AlZrAu2(111) surface (Fm-3m), Al termination above Au | DFT-r2SCAN | work function 4.74 eV
Cu3AsO4(331) surface (P-43m), 2 O termination above CuAs (out of Cu3As) and O | DFT-r2SCAN | work function 4.88 eV
TiTaN (Pnma), (100) surface, ending in TiN over TiN | DFT-r2SCAN | work function 2.79 eV
Al3Co2La3(001) surface (C2/m), Al termination above La | DFT-r2SCAN | work function 3.29 eV
BaPtSi3 (I4mm), (001) surface, ending in Ba over Si | DFT-r2SCAN | work function 2.01 eV
Ga3PdRu2(001) surface (Cmmm), a half layer of Ga termination above Ru2Pd | DFT-r2SCAN | work function 4.62 eV
Zr4CN(011) surface (Imma), 4 Zr termination above C2N | DFT-r2SCAN | work function 3.90 eV
ZnAgPtPd(101) surface (P4mm), a half layer of Pd termination above Ag | DFT-r2SCAN | work function 4.67 eV
Sc5SiSe4(110) surface (I4/m), Se termination above Sc and Se | DFT-r2SCAN | work function 2.94 eV
Ba2InGa3Al4 (P-4m2), (001) surface, ending in half a plane of Ba over Ga | DFT-r2SCAN | work function 2.38 eV
half-Heusler BiNiDy(100) surface, DyBi termination above Ni | DFT-r2SCAN | work function 3.07 eV
Ni3SrGe2(0001) surface (P63/mmc), a half layer of Sr termination above Ge | DFT-r2SCAN | work function 2.48 eV
InAg2SrGe(001) surface (Imm2), a half layer of Ag termination above In | DFT-r2SCAN | work function 4.17 eV
Ba6Ga2O (P21/c), (10-1) surface, ending in Ba over Ba and Ba | DFT-r2SCAN | work function 2.06 eV
PdEuKO3(201) surface (C2/m), O termination above Eu | DFT-r2SCAN | work function 3.89 eV
rock-salt YSb (Fm-3m), (111) surface, ending in half a plane of Sb over Y | r2SCAN+rVV10 | work function 5.11 eV
Co3Ta(01-12) surface (R-3m), 2 Co termination above TaCo | DFT-r2SCAN | work function 4.88 eV
Ga5Ba6O(10-11) surface (R-3c), Ba termination above Ba and O | DFT-r2SCAN | work function 2.54 eV
MgPt5Ge (P4/mmm), (100) surface, ending in Pt3Ge over MgPt2 | DFT-r2SCAN | work function 5.25 eV
FeTb6Sb2(11-20) surface (P-62m), Tb termination above 2 Tb | r2SCAN+rVV10 | work function 3.16 eV
Co4MgSc(111) surface (F-43m), a half layer of Co termination above Sc | DFT-r2SCAN | work function 3.03 eV
LaRhSi2 (Cmcm), (010) surface, ending in Rh over 2 Si | DFT-r2SCAN | work function 4.44 eV
AlSc3O(110) surface (Pm-3m), ScAlO termination above 2 Sc | DFT-r2SCAN | work function 3.19 eV
SrAu3Al2 (Pnma), (100) surface, ending in Au over Sr | DFT-r2SCAN | work function 3.19 eV
Ti2GeSi(100) surface (Amm2), TiGe termination above TiSi | DFT-r2SCAN | work function 4.01 eV
LuNiO3 (Imma), (010) surface, ending in LuO over O | DFT-r2SCAN | work function 3.40 eV
Al5Ni2Zr(101) surface (I4/mmm), a half layer of Al termination above Al and Ni | DFT-r2SCAN | work function 4.51 eV
Ga2Y(10-10) surface (P6/mmm), Ga termination above Y | DFT-r2SCAN | work function 4.83 eV
Fe2ErSi2(103) surface (I4/mmm), Fe termination above Si | DFT-r2SCAN | work function 3.99 eV
Au4HfY(100) surface (P4/mmm), a half layer of HfAu2 termination above YAu2 | DFT-r2SCAN | work function 4.06 eV
Pd3NiSi4(100) surface (P21/m), a half layer of Si termination above Si and 4 Pd | DFT-r2SCAN | work function 4.84 eV
AlCu7(110) surface (Fm-3m), 4 Cu termination above Cu3Al | DFT-r2SCAN | work function 4.40 eV